Simulation summary

[LDA] monoclinic InVO4 in C2/m, Ge substituting for O (site 4 of 5), 1 in 16 (remark: doubtful: it includes the strain energy of another functional's geometry): substitutional energy = 4.65 eV
[HSE06] Zn2BiVO6 in P-1, Ti_Bi center, 1 in 4: substitutional energy = -3.87 eV
[PET-MAD-S 1.6 (machine-learned potential)] BaMg2Ga6 in Immm, La_Ba center, 1 in 4: substitutional energy = -0.28 eV
[r2SCAN+SOC] La3InO in R-3m, Tl_In center, 1 in 7 (remark: doubtful: it includes the strain energy of another functional's geometry): substitutional energy = 0.20 eV
[MS-B86bl] MoSi2-type Au2Al, Ge_Al center, 1 in 16 (remark: doubtful: it includes the strain energy of another functional's geometry): substitutional energy = 1.51 eV
[r2SCAN] NiCu8Al3 in C2, Au_Cu center (site 5 of 5), 1 in 32: substitutional energy = 0.00 eV
[r2SCAN+D3(BJ)] Ag2HgGeS3Te in Cm, Cl_Te center, 1 in 4 (remark: doubtful: it includes the strain energy of another functional's geometry): substitutional energy = -0.16 eV
[r2SCAN] CaAg2Zn2 in I4/mmm, Au_Ag center, 1 in 10: substitutional energy = -0.71 eV